Task: estimate the GGA-PBEsol result for Al$_2$GaN$_3$ (#156) (ε$_{biax}$ = +1% in the (0001) plane).
Answer: atomic volume 11 A^3/atom

Task: estimate the EAM (force field) result for B2 AlNi (#221).
Answer: G$_{VRH}$ 24.30 GPa, polycrystalline Young's modulus (Hill) 67.42 GPa, c$_{11}$ 104.2 GPa, c$_{12}$ 97.28 GPa and c$_{44}$ 65.41 GPa
As measured, it has a shear modulus of 71.5 GPa (B2, 298 K), a Young's modulus of 188 GPa (polycrystal, 298 K), a C11 of 204.6 GPa (single crystal), a C12 of 143 GPa (B2, single crystal, 298 K) and a C44 of 112 GPa (B2, single crystal, 298 K).

Q: What does Tersoff (force field) give for hexagonal GaN (uniaxial strain ∥ [11$\bar{2}$0]: +1%)?
A: The strain energy is 0.920 meV per atom and the longitudinal stress in uniaxial tension (+) or compression (−) is 2.623 GPa.

Task: estimate the GGA-PBE result for AlCu$_3$In$_2$O$_6$ (#12) (+3% equibiaxial strain in (001), other strain components zero).
Answer: calculated band gap E$_g$ 0.2 eV